Simulation summary

- Y2CuZnP2O2 (P-4m2): HSE06 density of states within about 0.2 eV of the Fermi level 0.165 states/eV per atom, shear modulus (Hill average) 42.66 GPa, Young's modulus (Hill average) 110.3 GPa, elastic constant C11 188.8 GPa, elastic constant C12 60.26 GPa, elastic constant C13 53.20 GPa
- geikielite (MgTiO$_3$), (11$\bar{2}$0) biaxial strain, ε = +1%: HSE06 calculated smallest direct gap 5.260 eV; vs observed: unstrained MgTiO3 (geikielite, R-3): band gap = 3.7 eV
- Cu$_3$Zr$_2$TiN$_6$ (C2/m): PBEsol density of states within about 0.4 eV of the Fermi level 0.637 states/eV per atom
- zircon-type ScVO$_4$, at p = 2 GPa: r2SCAN lowest optical phonon at the zone centre (negative if imaginary) 93.59 cm⁻¹
- ordered BCl$_{1.5}$I$_{1.5}$ (Pm): optB86b-vdW (remark: doubtful) hole mass (harmonic mean over directions) 2.371 m_e
- NbZnI$_4$ (C2/m): HSE06+D3(BJ) formation energy -0.66 eV per atom
- VPbO2 (R-3m), +1% uniaxial strain along [1-100]: PBEsol+U density of states within about 0.2 eV of the Fermi level 0.439 states/eV per atom, mean Fermi velocity 3.725 10⁵ m/s, spin polarisation near the Fermi level 82.60 %, largest spin moment on one atom 1.801 μB
- Zn$_3$S$_2$Te (P3m1): Stillinger-Weber (force field) lowest optical phonon at the zone centre (negative if imaginary) 68.46 cm⁻¹